{"formula": "Si2(CN2)N2", "sg": "Pc", "case": "no spin", "xc": "r2SCAN", "formation enthalpy [eV atom⁻¹]": -0.78}
{"formula": "orthorhombic C₂PN₃Cl₄", "sg": "No. 63", "xc": "r²SCAN+D4", "formation enthalpy [eV atom⁻¹]": -0.28}
{"formula": "MgI2", "sg": "Fm-3m", "experiment": "MgI2 (P-3m1): formation enthalpy = -87.5 kcal/mol (298 K)", "xc": "r²SCAN+rVV10", "formation enthalpy [eV atom⁻¹]": -0.74}
{"formula": "trigonal Be₂CdAs₂", "sg": "No. 164", "xc": "HSE06", "formation enthalpy [eV atom⁻¹]": -0.12}
{"formula": "hexagonal CaAuSb", "sg": "No. 194", "xc": "r2SCAN", "formation enthalpy [eV atom⁻¹]": -0.92}
{"formula": "triclinic Ag₁₇Te₂", "sg": "No. 2", "case": "ISPIN = 1", "xc": "r²SCAN+rVV10", "formation enthalpy [eV atom⁻¹]": 0.00}
{"formula": "monoclinic Cs₂(OH)Br", "sg": "No. 11", "xc": "r²SCAN+rVV10", "formation enthalpy [eV atom⁻¹]": -1.68}
{"formula": "tetragonal Na₂Sc₂Sb₂O", "sg": "No. 139", "xc": "r²SCAN+rVV10", "formation enthalpy [eV atom⁻¹]": -1.38}
{"formula": "FeMoF6", "sg": "R-3", "xc": "r²SCAN+rVV10", "formation enthalpy [eV atom⁻¹]": -2.66}
{"formula": "rhombohedral Bi₂Si₃O₉", "sg": "No. 146", "xc": "PBE", "formation enthalpy [eV atom⁻¹]": -2.17}
{"formula": "CrBrCl", "sg": "C2/c", "xc": "r²SCAN+U", "formation enthalpy [eV atom⁻¹]": -1.16}
{"formula": "tetragonal Sr₂NiNbO₆", "sg": "No. 140", "xc": "r2SCAN", "formation enthalpy [eV atom⁻¹]": -2.69}